Calculated properties

Task: estimate the BEEF-vdW result for Sc₃RhPd₂Ga₃ in P6̄2m, no. 189.
Answer: density of states within about 0.2 eV of the Fermi level 0.679 states/eV per atom

Q: What does HSE03 give for the ZrMoSi (0 0 1) surface in Pnma, no. 62 (t_film = 4.1 Å)?
A: The density of states within about 0.2 eV of the Fermi level is 0.904 states/eV per atom.

Q: What does hybrid DFT (HSE06) give for the (110) surface of Ni5As in C2/m (12.2 Å film)?
A: The density of states within about 0.2 eV of the Fermi level is 0.570 states/eV per atom.

Task: estimate the DFT (r2SCAN) result for the Co₂NiAl (112̄0) surface in R3m, no. 160 (t_film = 3.8 Å).
Answer: density of states within about 0.2 eV of the Fermi level 0.808 states/eV per atom, spin polarisation near the Fermi level -40.42 % and largest spin moment on one atom 2.089 μB